Calculated properties

The (Nᵢ + Hᵢ) complex in monoclinic hafnium(IV) oxide (M_tot = 1 μ_B at q = +1, M_tot = 0 μ_B at q = 0, metastable state at q = 0) was studied in HISS + one-dimensional multiphonon theory with HSE06 coupling (remark: one charge is never the lowest (negative U); other routes probably dominate; such values missed their lab check badly, and real capture can be far faster), where its direct multiphonon capture cross-section at 300 K (electron capture at charge +1) equals 1.4e-22 cm².

Within DD-r2SCAN + one-dimensional multiphonon theory with HSE06 coupling, Fe_Al in alpha-aluminum(III) oxide in R3̄c (M_tot = 4 μ_B at q = -1, M_tot = 3 μ_B at q = -2) (remark: other routes probably dominate; depends on where the coupling is taken; such values missed their lab check badly, and real capture can be far faster) is found to have a direct multiphonon capture cross-section at 300 K (electron capture at charge -1) of 3.8e-19 cm².

Interstitial Co in 4H-SiC in P63mc (net spin 2 μB at charge +1 and 1 μB at charge 0, in a metastable form at charge +1) was studied in DD-r2SCAN + one-dimensional multiphonon theory with HSE06 coupling (remark: one charge is never the lowest (negative U); from an extrapolated curve; other routes probably dominate; such values missed their lab check badly, and real capture can be far faster), where its direct multiphonon capture cross-section at 300 K (electron capture at charge +1) equals 1.6e-22 cm² and its direct multiphonon capture cross-section at 300 K (hole capture at charge 0) equals 1.2e-20 cm².

Sc on Si's site in diamond cubic Si in Fd-3m (net spin 1 μB at charge 0 and 0 μB at charge -1) was studied in DD-r2SCAN + one-dimensional multiphonon theory with HSE06 coupling (remark: from an extrapolated curve; near or past the s-wave limit, so it only shows fast capture; such values missed their lab check badly, and real capture can be far faster), where its direct multiphonon capture cross-section at 300 K (hole capture at charge -1) equals 8.4e-14 cm².

Within HSE06 + one-dimensional multiphonon theory, W on In's site in InGaZnO4 in P2/m (with its cations ordered, on the In site with 6 O neighbours at a mean 2.19 Å, net spin 0 μB at charge +3 and 1 μB at charge +2) (remark: near or past the s-wave limit, so it only shows fast capture; such values missed their lab check badly, and real capture can be far faster) is found to have a direct multiphonon capture cross-section at 300 K (electron capture at charge +3) of 4.5e-13 cm², a direct multiphonon capture cross-section at 150 K (electron capture at charge +3) of 9.2e-13 cm², a direct multiphonon capture cross-section at 450 K (electron capture at charge +3) of 2.9e-13 cm², a direct multiphonon capture coefficient at 300 K (electron capture at charge +3) of 1.1e-05 cm³/s and an activation energy of the capture cross-section near 300 K (electron capture at charge +3) of -0.03 eV.

Within HISS + one-dimensional multiphonon theory with HSE06 coupling, W on Ga's site in zinc-blende GaP in F-43m (net spin 1 μB at charge 0 and 0 μB at charge -1) (remark: other routes probably dominate; such values missed their lab check badly, and real capture can be far faster) is found to have a direct multiphonon capture cross-section at 300 K (electron capture at charge 0) of 3.4e-24 cm².

N_Ga in gallium mononitride (GaN) (M_tot = 0 μ_B at q = +2, M_tot = 1 μ_B at q = +1, metastable state at q = +1) was studied in HISS + one-dimensional multiphonon theory with HSE06 coupling (remark: a lower electronic state was found; depends on where the coupling is taken; such values missed their lab check badly, and real capture can be far faster), where its direct multiphonon capture cross-section at 300 K (hole capture at charge +1) equals 2.4e-16 cm².

V_Ga in gallium monoarsenide (GaAs) (M_tot = 3 μ_B at q = 0, M_tot = 2 μ_B at q = -1) was studied in DD-r2SCAN + one-dimensional multiphonon theory with HSE06 coupling (remark: the spin is unsure; the carrier changes its orbital on the way; from an extrapolated curve; near or past the s-wave limit, so it only shows fast capture; such values missed their lab check badly, and real capture can be far faster), where its direct multiphonon capture cross-section at 300 K (hole capture at charge -1) equals 6.1e-13 cm².